Calculated properties

wurtzite gallium mononitride, Ga-site Sr, spin state with total moment 2 μB for defect charge +1 and 1 μB for defect charge 0
functional: HSE06 hybrid DFT
mass-weighted structural difference ΔQ = (Σ mi ΔR_i²)^½ between charge states +1 and 0: 2.26 amu^½ Å
largest single-atom relaxation between charge states +1 and 0: 0.16 Å